DFT results

r²SCAN+rVV10 gives a surface O atom (bonded to H and Si, and to Zr of the adsorbate; level with the adsorbate-free surface's top heavy atom) beside intact adsorbed Zr(OiPr)4 on SiO2(101) (α-cristobalite, single SiOH: 4.9 nm⁻²) (adsorbate coverage of 0.61 per nm²) (remark: at best metastable, as a reacted form is lower) a bond length O-H of 0.97 Å, a bond length O-Si of 1.65 Å and a bond length O-Zr (to the adsorbate) of 2.42 Å.